DFT results

[DFT-HSE06] β-Ga2O3 (space group No. 12), substitutional As on the O site, O site surrounded by 3 Ga atoms averaging 1.91 Å away, m_tot(q = +3) = 0 μB, m_tot(q = +2) = 1 μB, q = +3 not in its ground-state configuration (remark: it has rearranged away from the named sites; one charge is never the lowest (negative U)): total mass-weighted distortion ΔQ (+3/+2) = 5.05 amu^½ Å, maximum atomic displacement between charge states +3 and +2 = 0.44 angstrom
[ωB97M-V/SMD//B3LYP-D4 with no outer waters] complex-formation step [Au(H2O)2]⁺ + C5H7O2⁻ → [Au(C5H7O2)(H2O)] + H2O in aqueous medium, ligand, in any protonation state: acetylacetonate (remark: this method missed its lab check; the method's mean absolute error on like measurements is 8.1 log units): log10 K_assoc at T = 25 °C = 19.2, standard Gibbs energy of reaction (Δ_rG°) at 25 °C = -109.7 kJ mol⁻¹
[DFT-r2SCAN] a-InGaZnO (In:Ga:Zn = 4:2:3), O atom (bonded to 2 In, 1 Ga and 1 Zn; 3.22 Å from the defect) at interstitial H (charge +1; as a hydroxyl; nearest metals Zn at 2.3 Å, Zn at 2.4 Å, In at 2.7 Å, In at 2.8 Å and Ga at 2.9 Å) (remark: not checked against measurements; a learned potential made the glass; the structure isn't a minimum in HSE06; includes a lasting rearrangement of the glass; without the cell's charged background, about 0.2 eV higher per unit of positive charge; with the core hole its sign may differ): initial-state O 1s core-level binding energy shift relative to the O average in the defect-free film = 0.16 eV, O 1s binding energy shift in the initial-state approximation, relative to the same atom without the defect = 0.03 eV
[r2SCAN+rVV10//rev-vdW-DF2] dissociation of adsorbed BO into adsorbed B and O on Al/Sc-terminated Al3Sc(111) (remark: the same calculation in rev-vdW-DF2 missed its lab check; the saddle has no imaginary mode on a rigid slab; the surface itself rearranges): E_a from the adsorbed reactant = 0.55 eV
[rev-vdW-DF2] substitutional Cl on one Al site 2.9 Å below the Al-terminated NiAl(100) surface (remark: this method missed its lab check on pure metals; the clean slab may be magnetic; run without spin, though it may be magnetic): E_f(Cl_Al) vs. HCl(g) − 0.5 H2(g) and solid Al = 3.87 eV
[ωB97M(2)//PBE0-D3(BJ)] gas-phase reaction CH2CHCHCHCCH → CH2CHCCCCH + H2 (remark: not checked against measurements): enthalpy of reaction at 298 K = 174.0 kJ mol⁻¹
[transition-state theory on ωB97M-V//PBE0-D3(BJ)] gas-phase reaction In(OEt)3 → InH(OEt)2 + MeCHO (remark: not checked against measurements): log10 of the high-pressure-limit unimolecular rate constant k∞ in s⁻¹ at 200 °C = -0.9, log10 of the high-pressure-limit unimolecular rate constant k∞ in s⁻¹ at 300 °C = 1.7, log10 of the high-pressure-limit unimolecular rate constant k∞ in s⁻¹ at 400 °C = 3.4
[rev-vdW-DF2] the reaction Al(C2H5)(Cp)* → Al(C2H5)* + (Cp)* on Al/Ir-terminated IrAl(110) (remark: this method missed its lab check; the barrier may be too low, as DFT didn't follow the whole path): E_a from the adsorbed reactant = 1.24 eV
[transition-state theory with Eckart tunneling on ωB97M-V//ωB97X-D3(BJ)] gas-phase reaction HfI4 + Si(NH2)(OSiH3)3 → Hf(NH2)I3 + SiI(OSiH3)3, second reactant: a molecular model of an amino group on oxide; surface modeled: silicon oxynitride (remark: not checked against measurements; the pair has a much lower bound form, so the molecule may stay on the site instead; another of the model's groups binds in the highest saddle, which may lie too low): log₁₀[k_∞(100 °C)/(cm³ molec⁻¹ s⁻¹)] = -20.4, log₁₀[k_∞(200 °C)/(cm³ molec⁻¹ s⁻¹)] = -19.8, log₁₀[k_∞(300 °C)/(cm³ molec⁻¹ s⁻¹)] = -19.4, log₁₀[k_∞(400 °C)/(cm³ molec⁻¹ s⁻¹)] = -19.1
[PBEsol on HSE06 geometries] Si, vacancy-O pair (v_Si–O_i), charge +1, spin 1/2, about C2v symmetry, nucleus: Si with 4 Si at 2.35 Å, 3.86 Å from the atom with the most spin, mean of 2 alike (remark: another electronic state than HSE06's): spin-up minus spin-down electron count in the atom's Voronoi cell = 0.002 electrons
[r2SCAN+rVV10//rev-vdW-DF2] reaction CH3CN* + O* → CH2CN* + OH* on the Ni(111) surface (remark: the same calculation in rev-vdW-DF2 missed its lab check): activation energy relative to the separately adsorbed reactants = 1.21 eV
[HSE06 on r2SCAN+rVV10 geometries] (Be, O)-codoped rock-salt GaN with 2.08% of the cations replaced by Be and 2.08% of the anions by O, zero external stress, random alloy modelled by one Ga47BeN47O SQS (remark: the same calculation in r2SCAN+rVV10 missed its lab check): relative energy with respect to the wurtzite phase = 939.7 meV per formula unit
[DFT (LDA)] polar orthorhombic (Pca21) ZrO2 with Zn on 3.12% of the cation sites and compensating vacancies on 1.56% of the O sites, zero external stress, random alloy modelled by one Zr31ZnO63 SQS (remark: not checked against measurements): a-axis length = 5.206 angstrom, cell length b = 5.014 angstrom, unit-cell parameter c = 5.043 angstrom
[DFT-HSE06] an O vacancy near the interface of amorphous Al2O3 on amorphous SiO2, 1.4 Å into the amorphous SiO2 from interface 2, at a site bonded to 1 Al + 1 Si (remark: one site in one model; a metastable level; not converged with the cell's size; this method missed its lab check): +2/+1 trap level above the valence band edge of amorphous Al2O3 = 3.70 eV, conduction band minimum of amorphous Al2O3 minus the (+2/+1) charge transition level = 1.73 eV, +2/+1 trap level above the valence band edge of amorphous SiO2 = 4.19 eV, conduction band minimum of amorphous SiO2 minus the (+2/+1) charge transition level = 3.28 eV, +1/0 trap level above the valence band edge of amorphous Al2O3 = 2.40 eV, conduction band minimum of amorphous Al2O3 minus the (+1/0) charge transition level = 3.04 eV
[r2SCAN-D4//ωB97X-D3(BJ)] dissociative electron ionisation of an isolated Rh(CO)(PH3) molecule into Rh(PH3)⁺, neutral CO and 2 outgoing electrons (remark: not checked against measurements): thermochemical threshold at 0 K = 8.91 eV
[ωB97M-V/SMD//B3LYP-D4] breaking of the Si-O bond in a cluster model of SiGe oxide, SiF3-OGe(OH)3, on reaction with H3PO4 in the aqueous phase, associative pathway, 3 additional explicit waters, etchant concentration 1 mol/L (remark: this method missed its lab check; the change with temperature is unreliable): activation free energy at 80 °C (largest rise from the reactants or any earlier minimum) = 50.3 kJ mol⁻¹, log10 of the pseudo-first-order Eyring rate constant per bond in s⁻¹ at 80 °C and 1 mol/L etchant = 5.4, activation free energy at 160 °C (largest rise from the reactants or any earlier minimum) = 70.0 kJ mol⁻¹, log10 of the pseudo-first-order Eyring rate constant per bond in s⁻¹ at 160 °C and 1 mol/L etchant = 4.5
[DFT-HSE06] alpha-quartz SiO2 (space group P3221), S on O's site, charge +1, spin 1/2, about C1 symmetry, nucleus: O with 2 Si at 1.62 Å, 2.93 Å from the atom with the most spin: l = 1 component of the spin population in the atom's PAW sphere = 0.017 electrons
[HSE06 at r2SCAN's lattice] InGaZnO4 (space group P2/m), Si on Ga's site next to interstitial O, Ga and Zn ordered in rows, charge +1, C1 but nearly Cs symmetry, local vibrational mode: the 2nd highest of 4, mainly a stretch of O-Si (remark: its lab check passed, but had no case like this): harmonic wavenumber ν̃ = 796 cm^-1
[r2SCAN+rVV10] m-ZrO2(-111) surface hydroxylated with 4.5 bridge-bonded OH per nm², reaction O-H* + Hf(NEtMe)4 → O-Hf(NEtMe)3* + HNEtMe (first ligand exchange), periodic surface cell, 1.33 nm² (remark: this method missed its lab check on barriers; crowded by its periodic images): energy barrier measured from the adsorbed state = 0.26 eV, ΔE‡ measured from the infinitely separated reactants = -1.95 eV, reverse barrier from the adsorbed products = 0.97 eV
[transition-state theory on rev-vdW-DF2//r2SCAN+rVV10] pristine Mo(110), reaction AlMe3 → AlMe2* + Me* (AlMe3 = trimethylaluminium), cell footprint 1.12 nm², gas pressure set to 10 Pa (remark: this method missed its lab check on sticking probabilities; a lower path may exist; a lower, reacted state exists): base-10 logarithm of the per-site net rate in s⁻¹ at 150 °C, assuming no competing reactions = 4.5, base-10 logarithm of the per-site net rate in s⁻¹ at 250 °C, assuming no competing reactions = 4.4, base-10 logarithm of the per-site net rate in s⁻¹ at 350 °C, assuming no competing reactions = 4.3, base-10 logarithm of the per-site net rate in s⁻¹ at 450 °C, assuming no competing reactions = 2.3
[DFT-PBEsol] La,Al-codoped polar orthorhombic (Pca2_1) Hf0.5Zr0.5O2 with La on 6.25% and Al on 6.25% of the cation sites and compensating vacancies on 3.12% of the O sites, zero external stress, random alloy modelled by one Hf14Zr14La2Al2O62 SQS (remark: not checked against measurements; the polar phase is strongly distorted): theoretical band-gap energy (counting any defect levels) = 3.57 eV
[rev-vdW-DF2] CF3CHO adsorbed on Rh(211): ΔE_ZPE upon adsorption = 0.01 eV, q_ads (Bader) = -0.53 e, adsorbate-induced work function change, one adsorbate per 1.07 nm² = 0.41 eV, maximum harmonic vibrational wavenumber of the adsorbate = 2806 cm^-1
[ωB97M-V//ωB97X-D3(BJ)] gaseous AsBr2⁻, singlet, anion of: arsenic dibromide (remark: a ground state's spin is unsure): E(triplet) − E(singlet) = 0.09 eV
[DFT-r2SCAN] P42/nmc tetragonal Hf0.5Zr0.5O2, La on 6.25% of cation sites, compensating O vacancies on 1.56% of O sites, in-plane lattice fixed to the polar phase's (111) plane at -2% biaxial strain, most stable orientation of this phase, one Hf15Zr15La2O63 special quasirandom structure (remark: not checked against measurements; the tetragonal cell is distorted, and is tetragonal only on average): average high-frequency dielectric constant ε_∞ = 4.77